formula	space group	theory	elastic constant C11 [GPa]	elastic constant C12 [GPa]	elastic constant C13 [GPa]	elastic constant C33 [GPa]	elastic constant C44 [GPa]	elastic constant C14 [GPa]
ScAlO3	R-3	r²SCAN	384	174	124	348	112	12.9